Calculated properties

According to HISS, C18H16N2O4 (P-1) (at 1.5 GPa) has a calculated electronic band gap of 3.65 eV. At the DFT-PBEsol level, In3AgSb3 (I4mm) shows a calculated electronic band gap of 0.00 eV. According to DFT-r2SCAN, MgS (P3m1) has a calculated electronic band gap of 4.15 eV. At the HISS level, V6CSb (R-3) shows a calculated electronic band gap of 0.00 eV. At the DFT-HSE06 level, LN-type TiZnO3 (uniaxial [0001] strain of +2.4%) shows a calculated electronic band gap of 4.61 eV. When unstrained TiZnO3 (R-3) is measured, the band gap is 3.1 eV. At the HSEsol level, SnPtO4 (Cmmm) (+1.5% biaxial strain in the (100) plane, other dimensions held) shows a calculated electronic band gap of 1.41 eV. According to revM11, Cd3BeSe2Te2 (Pmm2) has a calculated electronic band gap of 5.81 eV. At the DFT (LDA) level, CBr2Se4 (Pna21) (-1.5% uniaxial strain along [010]) shows a calculated electronic band gap of 1.33 eV. According to DFT-PBEsol, GaIn5NAs5 (Cm) (6 GPa) has a calculated electronic band gap of 0.00 eV. According to DFT-HSE06, Pb3MgS3Se (R3m) has a calculated electronic band gap of 0.72 eV. According to GAM, CoMn3Hf2 (R-3m) has a calculated electronic band gap of 0.00 eV. According to SOGGA11-X, InAl5As3Bi3 (P3m1) has a calculated electronic band gap of 1.69 eV. According to TASK, MoWTa6 (Fmmm) has a calculated electronic band gap of 0.00 eV. According to vdW-DF-cx, thortveitite-type In2Si2O7 (3 GPa) has a calculated electronic band gap of 2.73 eV. According to DFT-PBEsol, In5Au3Ag3Pd (P3m1) has a calculated electronic band gap of 0.00 eV. At the DFT-PBEsol level, Cu2NiTa (Pmmn) shows a calculated electronic band gap of 0.00 eV.